DFT results

crystal, symmetry, functional, ρλ product along the least favorable axis [×10⁻¹⁶ Ω m²]
monoclinic Ba6MgIn3, P2_1/m, r²SCAN, 81.8
tetragonal LaPdGa3, I-4m2, r²SCAN, 16.2
orthorhombic Y3Zn2Si3, Cmcm, r²SCAN, 30.4
PrAuAl, Pnma, r²SCAN, 24.7
tetragonal Fe2ZnGa, P4/mmm, r²SCAN, 13.1
hexagonal Li2Au2GaGe, P-6m2, r²SCAN, 11.8
Pt6ZnGa8, R-3, r²SCAN, 21.7
Ca2Au7In, P-4m2, r²SCAN, 19.7